DFT results

formula & case & method & remark & ΔBE(Co 2p3/2) vs. the substrate peak [eV] & Co 2p3/2 XPS shift due to initial-state effects, measured from the substrate's own peak [eV] & final-state contribution to the Co 2p3/2 core-level shift relative to the substrate peak [eV] \\
\hline
bare Co(0001) & surface Co atom (bonded to 9 Co, and to Cl of the adsorbate; level with the adsorbate-free surface's top heavy atom; one of 6 alike) beside reacted SOCl2 (split into S (on Co), O (on Co) and 2 × Cl (on Co)), coverage 1.19 per nm² & r2SCAN ΔSCF on r2SCAN+rVV10 geometries & other products may be lower; about the mean of a spin-split line & -0.16 & -0.16 & 0.00 \\